Calculated properties

Crystal; Case; Functional; Remark; Result
Si(100)-2×1 with the dangling bond of every dimer atom saturated by one Cl; "etch step (*O)(*Si)(*SiCl)SiCl + Cl2(g) → (*O)(*Si)SiCl2 + *SiCl2 (Cl2 breaking the Si-Si dimer bond; O inserted in one of its back bonds), 1.18 nm² supercell"; r2SCAN+rVV10; the molecule's second half may instead land elsewhere or escape; "length of the new Si-Cl bond in the product (shorter of two) 2.05 Å; length of the new Si-Cl bond in the product (longer of two) 2.06 Å"
reaction Al(iPr-amd)I* → Al(iPr-amd)* + I* on Al/Co-terminated CoAl(110); iPr-amd: N,N'-diisopropylacetamidinate; rev-vdW-DF2; -; "Al-I distance in the transition state (breaking bond) 4.47 Å; magnitude of the transition state's imaginary frequency (rigid slab) 27 cm-1; net Bader charge on the adsorbate in the transition state 0.48 e; zero-point correction to the forward barrier -0.03 eV"
NH₂N(a) → NH₂(a) + N(a) on the Mo(111) facet; -; harmonic transition-state theory on rev-vdW-DF2; "this method missed its lab check on barriers; a lower minimum than the products' lies just after the saddle"; log10 of the backward rate constant in s⁻¹ (300 °C, per site at unit coverages) -7.6
amorphous Nb2O5; reaction Nb-O + H2O → Nb-OH + H-O of one molecule with one Nb-O bond, at one 1.88 Å bond picked for a low transition state, with the attacked Nb bonded to 5 O, and the leaving O to 2 Nb at an angle of 99° to the bond, in the product; r2SCAN+rVV10; "a learned potential made the glass; other bonds change too; the molecule splits at another bond first; the attacked bond doesn't fully break"; "distance from the attacked Nb to the leaving O 2.22 Å; distance from the attacked Nb to the molecule's O 1.98 Å; distance from the molecule's O to the transferred H 2.72 Å; distance from the leaving O to the transferred H 0.98 Å"